Calculations on an O atom (neighbours Zn at 1.93 Å (which has 4 O), In at 2.15 Å (6 O), In at 2.17 Å (5 O), In at 2.22 Å (5 O)) in a-InGaZnO (In:Ga:Zn = 5:1:3) (sample 2, generated by quenching, no defect introduced, smeared by 1 eV, energy axis anchored to the peak position measured for ZnO) with LAK with a full core hole on r2SCAN geometries (remark: not checked against measurements; a learned potential made the glass) yield an O K-edge absorption cross section at the 1st of 4 peaks of 0.75 Mb, an O K-edge XAS intensity at the top of peak 2 of 4 (as a cross section) of 0.79 Mb, a σ_abs at the 3rd of 4 O K-edge peaks of 0.77 Mb and an O K-edge NEXAFS peak height (absolute cross section, 4th of 4 peaks) of 0.88 Mb.
With DFT (r2SCAN), we obtain for an O atom (bonded to 3 In at 2.02 to 2.14 Å) in amorphous In-Ga-O with In:Ga = 3:1 (pristine structure from quench run 5) (remark: such values missed their lab check; a learned potential made the glass) a nuclear quadrupole coupling constant C_Q of ¹⁷O of 4.71 MHz and an EFG tensor asymmetry of 0.24.